Calculated properties

Q: What does PBEsol at r²SCAN's lattice give for B on Si's site next to Si on N's site in β-Si3N4 (P63/m) (charge +2, C1 symmetry)?
A: The average distance between the defect B atom and 2 neighboring N atoms is 1.453 Å.